Computed values

## amorphous Ga-Zn oxide (Ga:Zn = 1:1), O atom (bonded to 1 Ga and 3 Zn; to 1 Ga and 2 Zn without the defect; 3.02 Å from the defect) at an O vacancy holding two H (charge 0; as two H on metals; the missing O was bonded to 2 Ga and 1 Zn; nearest metals Ga at 1.7 Å, Ga at 2.9 Å, Ga at 3.1 Å, Zn at 3.6 Å and Ga at 3.7 Å)
HSE06 on r2SCAN geometries results
remark: such values missed their lab check; a learned potential made the glass; includes a lasting rearrangement of the glass
¹⁷O NMR quadrupolar coupling parameter C_Q: 3.22 MHz

## NbSi2 (niobium disilicide) (space group P6222), C40 crystal, shear plane (0001), shear direction [-12-10], cell otherwise free to relax
DFT (r2SCAN) results
ρv² of the slowest elastic wave under 21% shear strain: 8.0 GPa

## product complex formed when Nb(N(CH3)2)5 is protonolyzed by CH3OH in the gas phase to Nb(N(CH3)2)4(CH3O) and HN(CH3)2, spin singlet
ωB97X-D3(BJ) results
entropy difference ΔS vs. free reactants (298 K, 1 bar): -178.3 J/(mol K)
Hirshfeld charge of the first reactant fragment: 0.12 e

## SiCl2I2* → SiClI2* + Cl* on the Sc/Si-terminated ScSi(010) surface (lattice constants c < a < b)
optB88-vdW//rev-vdW-DF2 results
remark: the same calculation in rev-vdW-DF2 missed its lab check; a lower path, on which other bonds change too, may exist; it probably has a faster way to split; only an estimate, as no saddle converged; a reactant or product has no intact minimum
transition-state level on the energy profile, with the gas-phase reactant as zero: -0.86 eV

## reaction MoH2Cp2* → MoHCp2* + H* on Mo(321) precovered with 10.8 H per nm², supercell area of 1.67 nm²
harmonic transition-state theory on optB88-vdW//rev-vdW-DF2 results
remark: the same calculation in rev-vdW-DF2 missed its lab check on clean surfaces' barriers; may be too fast, as any rise to the separated fragments isn't counted
common logarithm of the reaction probability per surface collision from the gas phase at 300 °C, layer blocking not included: 0.0

## amorphous In-Ga oxide (In:Ga = 1:5), Ga atom (bonded to 4 O; 3.50 Å from the defect) at interstitial H (charge -1; as H on metal; nearest metals Ga at 1.5 Å, Ga at 2.7 Å, Ga at 2.9 Å, In at 3.2 Å and Ga at 3.3 Å)
DFT (r2SCAN) results
remark: such values missed their lab check; a learned potential made the glass; usually not the lowest form at this charge; includes a lasting rearrangement of the glass
⁷¹Ga QCC (C_Q): 21.9 MHz
ηQ: 0.41

## amorphous gallium-zinc oxide (5:1 Ga:Zn), O atom (bonded to 2 Ga; 1.55 Å from the defect) at interstitial H (charge -1; as a hydroxyl; nearest metals Ga at 2.4 Å, Ga at 2.5 Å, Ga at 2.6 Å, Ga at 2.6 Å and Ga at 2.9 Å)
DFT (r2SCAN) results
remark: not checked against measurements; a learned potential made the glass; metals trap two of the electrons; includes a lasting rearrangement of the glass; without the cell's charged background, about 0.2 eV higher per unit of positive charge; with the core hole its sign may differ
O 1s binding energy shift without final-state effects, relative to the O average in the defect-free film: -0.03 eV
change in the atom's initial-state O 1s binding energy on introducing the defect: 0.58 eV

## GaP (gallium monophosphide), P_Ga center, M_tot = 0 μ_B at q = 0, M_tot = 1 μ_B at q = -1
HISS results
remark: such values missed their lab check
PL FWHM (0 K, hole capture, initial charge -1): 0.23 eV